{"compound": "*Ru(CH2CHCH2) → *Ru(CH2CCH2) + *H over Ru(0001)", "method": "rev-vdW-DF2", "remark": "this method puts whole depositions too far uphill", "reaction energy relative to isolated adsorbed species, without coadsorbate interactions [eV]": -0.13}
{"compound": "amorphous InGaZnO_x (In/Ga/Zn molar ratio 1/1/2)", "system": "O atom (bonded to 1 In, 1 Ga and 2 Zn; to 1 In, 1 Ga and 1 Zn without the defect; 3.31 Å from the defect) at an O vacancy (charge 0; the missing O was bonded to 2 Ga and 1 Zn; nearest metals Ga at 1.6 Å, Ga at 1.6 Å, Zn at 2.4 Å, Zn at 3.2 Å and Zn at 3.6 Å)", "method": "r²SCAN", "remark": "not checked against measurements; a learned potential made the glass; with the core hole its sign may differ", "initial-state O 1s core-level shift (CLS) from the mean O binding energy in the defect-free film [eV]": 0.10, "initial-state O 1s core-level binding energy shift relative to the same atom in the defect-free structure [eV]": 0.32}
{"compound": "melt-quenched amorphous InGaZnO4 (quench rate 270 K/ps)", "system": "O atom (bonded to 2 Ga and 1 Zn; 3.72 Å from the defect) at interstitial H (charge -1; as H on metal; nearest metals Zn at 1.6 Å, Zn at 1.8 Å, In at 2.7 Å, Zn at 3.2 Å and Zn at 3.6 Å)", "method": "r²SCAN", "remark": "such values missed their lab check; a learned potential made the glass; the structure isn't a minimum in HSE06; usually not the lowest form at this charge", "oxygen-17 quadrupolar coupling C_Q [MHz]": 5.15, "quadrupole asymmetry parameter η": 0.71}
{"compound": "threefold-coordinated Si atom (O_3≡Si•) near the interface of SiO2 on polar 4H-SiC faces", "system": "4.6 Å into the amorphous SiO2 from interface 1, the Si face, (0001), of 4H-SiC against SiO2, total charge 0, reaction: Si-F + H2O → Si-OH + HF", "method": "r²SCAN + transition-state theory with a kT/h prefactor", "remark": "one path at one site in one model; a higher saddle may be missing; not checked against measurements", "base-10 logarithm of the zero-point-corrected forward rate in s⁻¹ at 125 °C": -6.4, "base-10 logarithm of the zero-point-corrected forward rate in s⁻¹ at 400 °C": 1.7, "log10(k_rev/s⁻¹) with zero-point energy correction at 125 °C": -1.4, "log10(k_rev/s⁻¹) with zero-point energy correction at 400 °C": 4.6}
{"compound": "tetragonal (P42/nmc) ZrO2 with Ge on 25% of the cation sites", "system": "stress-free, one quasi-random Zr24Ge8O64 cell", "method": "r²SCAN", "remark": "not checked against measurements; the tetragonal cell is distorted, and is tetragonal only on average", "shortest lattice parameter of the pseudocubic cell [Å]": 5.020, "middle pseudocubic lattice parameter [Å]": 5.047, "longest pseudocubic lattice constant [Å]": 5.294}
{"compound": "*CCCHO → *CCCO + *H over Rh(211)", "method": "optB88-vdW//rev-vdW-DF2", "remark": "the same calculation in rev-vdW-DF2 missed its lab check", "activation barrier relative to the adsorbed reactant [eV]": 0.48}
{"compound": "clean MgO(100) surface", "system": "surface Mg atom (bonded to 5 O, and to F of the adsorbate; 2.2 Å below the adsorbate-free surface's top heavy atom) beside reacted F2 (split into 2 × F (on Mg)), adsorbed at a surface density of 0.71 × 10¹⁴ per cm²", "method": "r²SCAN+rVV10", "remark": "other products may be lower", "Mg-O bond length (min) [Å]": 2.05, "distance from Mg to its farthest bonded O neighbor [Å]": 2.13, "distance from surface Mg to the bonded F atom of the adsorbate [Å]": 1.98}
{"compound": "gaseous SiHMe(OEt)", "system": "name: ethoxohydrido(methyl)silicon", "method": "binary-encounter-Bethe (BEB) theory on Hartree-Fock orbitals with an ωB97M-V threshold", "remark": "not checked against measurements", "electron-impact ionization rate constant (Maxwellian EEDF, T_e = 2 eV) [m³/s]": 5.4e-16, "electron-impact ionization rate constant (Maxwellian EEDF, T_e = 3 eV) [m³/s]": 3.2e-15, "electron-impact ionization rate constant (Maxwellian EEDF, T_e = 5 eV) [m³/s]": 1.8e-14, "electron-impact ionization rate constant (Maxwellian EEDF, T_e = 10 eV) [m³/s]": 9e-14}